Simulation summary

With DFT (r2SCAN), we obtain for HfNi4Si4Zr2 (Immm) a Hf 5d PDOS per atom integrated over occupied states of 3.3, a Hf 5d-band center vs. EF (occupied states) of -2.79 eV, a Zr 4d PDOS per atom integrated over occupied states of 3.2, a Zr 4d-band center vs. EF (occupied states) of -3.05 eV, a Ni 3d PDOS per atom integrated over occupied states of 8.9 and a Ni 3d-band center vs. EF (occupied states) of -2.51 eV. Calculations on Ge2MnPd8 (Cm) with DFT (r2SCAN) yield a Ge 4p PDOS per atom integrated over occupied states of 2.7 and a Ge 4p-band center vs. EF (occupied states) of -4.23 eV. Calculations on LuNi4Sn (F-43m) with DFT (r2SCAN) yield a Sn 5s PDOS per atom integrated over occupied states of 1.3, a Sn 5s-band center vs. EF (occupied states) of -8.51 eV, a Sn 5p PDOS per atom integrated over occupied states of 2.9 and a Sn 5p-band center vs. EF (occupied states) of -4.17 eV. Calculations on SeTe (Pmmn) with r2SCAN+rVV10 yield a Te 5s PDOS per atom integrated over occupied states of 1.9, a Te 5s-band center vs. EF (occupied states) of -11.07 eV, a Te 5p PDOS per atom integrated over occupied states of 3.8, a Te 5p-band center vs. EF (occupied states) of -2.81 eV, a Se 4p PDOS per atom integrated over occupied states of 4.3 and a Se 4p-band center vs. EF (occupied states) of -3.16 eV. With DFT (r2SCAN), we obtain for Ga2MnZr6 (P-62m) a Zr 4d PDOS per atom integrated over occupied states of 3.0, a Zr 4d-band center vs. EF (occupied states) of -1.45 eV, a Mn 3d PDOS per atom integrated over occupied states of 5.8, a Mn 3d-band center vs. EF (occupied states) of -2.19 eV, a Ga 4s PDOS per atom integrated over occupied states of 1.2 and a Ga 4s-band center vs. EF (occupied states) of -6.35 eV. Calculations on C4H6N8S2 (P21/c) with r2SCAN+rVV10 yield a C 2p PDOS per atom integrated over occupied states of 2.7, an occupied C 2p band center relative to the valence band maximum of -5.21 eV, a H 1s PDOS per atom integrated over occupied states of 0.6, an occupied H 1s band center relative to the valence band maximum of -5.08 eV, a N 2p PDOS per atom integrated over occupied states of 3.1 and an occupied N 2p band center relative to the valence band maximum of -4.13 eV. With DFT (r2SCAN), we obtain for rutile O2Ta (P42/mnm) a Ta 5d PDOS per atom integrated over occupied states of 2.7, a Ta 5d-band center vs. EF (occupied states) of -5.57 eV, an O 2p PDOS per atom integrated over occupied states of 4.9 and an O 2p-band center vs. EF (occupied states) of -6.33 eV. With DFT (r2SCAN), we obtain for YMg3Ga2 (Immm) an Y 4d PDOS per atom integrated over occupied states of 2.3, an Y 4d-band center vs. EF (occupied states) of -2.09 eV, a Ga 4s PDOS per atom integrated over occupied states of 1.4, a Ga 4s-band center vs. EF (occupied states) of -6.63 eV, a Ga 4p PDOS per atom integrated over occupied states of 3.3 and a Ga 4p-band center vs. EF (occupied states) of -2.32 eV.